Within r²SCAN+rVV10, Na2PtI6 (space group P-31m) is found to have a volume of 37.5 Å³/atom.
Within DFT (PBEsol), hexagonal Ac3PdPt2Sn3 (space group P-62m) is found to have a logarithmic mean energy of the phonons that couple of 9.3 meV and a product of λ and the phonons' mean square energy of 30 meV².
Within r2SCAN meta-GGA, tetragonal SrNi4Ge4 (space group I4/m) is found to have a formation energy of -0.33 eV/atom.
monoclinic Li3Ge4Br11 (space group C2/m) was studied in the Bethe-Salpeter equation (on r²SCAN's bands), where its binding energy of the lowest singlet exciton by the Bethe-Salpeter equation equals 0.450 eV, its height of the first bright exciton above the lowest singlet equals 78 meV, its separation of the lowest singlet from the first that isn't dark equals 78 meV, its total oscillator strength of the first bright exciton equals 0.15 per nm³, its best-polarised oscillator strength of the first bright exciton equals 0.4 per nm³ and its height of the lowest singlet exciton above the lowest triplet equals 423.2 meV.
Within r2SCAN meta-GGA, orthorhombic CeRuRh (space group Imma) is found to have a volume of 17.8 Å³/atom.
cubic NiZnGe (space group F-43m) was studied in r²SCAN, from the optical spectrum, where its plasma energy of the free electrons equals 8.15 eV.
BaB6 (space group Pm-3m) was studied in r2SCAN meta-GGA, where its width of the hyperbolic range of photon energy equals 0.00 eV, its chroma C* equals 1, its lightness L* equals 63, its redness a* equals 0.00, its yellowness b* equals 1 and its share of sunlight that a flat surface absorbs equals 71 %.
Within HSE06 hybrid DFT, NaBeBN2 (space group Ima2) is found to have a theoretical least direct gap of 4.20 eV.
Within r2SCAN meta-GGA, orthorhombic ScNbBeSi (space group Amm2) is found to have a net magnetic moment of 0.00 μB/atom.
monoclinic Nd3Dy(BO3)4 (space group Pm) was studied in r2SCAN meta-GGA, where its volume equals 11.5 Å³/atom.
Within HSE06 hybrid DFT, monoclinic ordered In0.25Ga0.75As0.25P0.75 (space group Cm) is found to have a theoretical least direct gap of 1.55 eV.
SbAsO4 (space group P21/m) was studied in HSE06+D3, where its theoretical band gap equals 4.78 eV.
Within r2SCAN meta-GGA, tetragonal RaPdH3 (space group I4/mmm) is found to have a highest vibration at Γ, without the longitudinal shift of 1555 cm⁻¹.
Within r²SCAN with independent particles and HSE06's gap, at long wavelengths, rhombohedral Mg2CdMoO6 (space group R3) (gap: HSE06, wavelength: 589, thickness: 500) is found to have a long-wave refractive index by independent particles of 2.24 and a long-wave birefringence by independent particles of 0.022.
Within r²SCAN+rVV10, InOCl (space group Pmmn) is found to have a mean electron effective mass of 0.35 m_e.
tetragonal SrBe2Ge2 (space group P4/nmm) (compare: mixture) was studied in BEEF-vdW, where its formation energy in BEEF-vdW equals -0.211 eV per atom, its spread of the formation energy over BEEF-vdW's ensemble equals 0.136 eV per atom, its spread of the energy above the mixture of its competing phases equals 115 meV per atom and its share of the ensemble in which it lies below the mixture of its competing phases equals 23 %.